{"formula": "SrPbZrTiO6", "sg": "Pmm2", "xc": "rSCAN", "hole mass (harmonic mean over directions) [m_e]": 0.575}
{"formula": "FeAsCl", "sg": "Pmn2_1", "case": "(010) surface, 5.7 Å film", "xc": "PET-MAD-S 1.6 (machine-learned potential)", "surface energy [J/m²]": 1.76}
{"formula": "GeAsSe", "case": "neutral selenium-on-germanium antisite defect (site 1 of 2) in a sheet, 24-atom cell", "xc": "DFT (PBE)", "remark": "doubtful", "electron affinity [eV]": 4.20}
{"formula": "tetragonal tin monoxide", "case": "two-dimensional (2D) nanosheet, 4 layers", "xc": "r2SCAN+rVV10", "electron affinity [eV]": 3.96, "experimental value": "SnO (P4/nmm): electron affinity = 3.8 eV (printed film about 4 nm thick, UPS)"}
{"formula": "Sb2OS2", "sg": "P4/nmm", "case": "sheet, 1 layer", "xc": "PBE+D3(BJ)", "cleavage energy [J/m²]": 0.65}
{"formula": "Ge2SnSiO8", "sg": "P1", "xc": "r2SCAN+D3(BJ)", "remark": "doubtful: it includes the strain energy of another functional's geometry", "energy of formation [eV per atom]": -2.01}
{"formula": "bismuth oxytelluride (Bi2O2Te)", "sg": "I4/mmm", "case": "(100) surface, 7.9 Å film", "xc": "DFT (PBE)", "remark": "doubtful: it includes the strain energy of another functional's geometry", "surface energy [J/m²]": 0.63}
{"formula": "3R-MoSSe", "sg": "R3m", "case": "sheet, 1 layer", "xc": "SCAN", "remark": "doubtful", "ionization potential [eV]": 6.23}
{"formula": "platinum disulfide (PtS2)", "sg": "P-3m1", "case": "two-dimensional (2D) nanosheet, 1 layer", "xc": "HSEsol", "electron affinity [eV]": 4.44}
{"formula": "Pb3SiGe2Sn2", "sg": "Fmm2", "xc": "PET-OMAD-S (machine-learned potential)", "energy of formation [eV per atom]": 0.22}
{"formula": "InTaSe2", "sg": "P-6m2", "xc": "DFT (r2SCAN)", "density of states within about 0.4 eV of the Fermi level [states/eV per atom]": 0.405}
{"formula": "VTiHf2O8", "sg": "Cm", "xc": "DFT (PBE)", "net moment [μB per atom]": 0.08}
{"formula": "In3Se2S", "sg": "Cm", "xc": "PBE+D3(BJ)", "hole mass (harmonic mean over directions) [m_e]": 0.152}
{"formula": "PdNaCsI2Br4", "sg": "I-4m2", "xc": "DFT (PBEsol)", "energy of formation [eV per atom]": -1.00}
{"formula": "CdAg3", "sg": "P6_3/mmc", "case": "(0001) surface, 9.5 Å film", "xc": "DFT (PBE)", "density of states within about 0.2 eV of the Fermi level [states/eV per atom]": 0.449}
{"formula": "GeSb2Se4", "sg": "R3m", "case": "neutral Sb vacancy (site 2 of 2), 28-atom cell, from the pure elements", "xc": "PET-MAD-S 1.6 (machine-learned potential)", "remark": "doubtful: it includes the strain energy of another functional's geometry", "defect formation energy [eV]": 0.28}